[bond-order (force field)] ordered Cd0.2Zn0.8Te (R3m) (remark: without LO-TO splitting): highest zone-center phonon = 236 cm⁻¹
[DFT (PBEsol)] Co2SbAsSe2 (P21) (remark: without LO-TO splitting): highest zone-center phonon = 302 cm⁻¹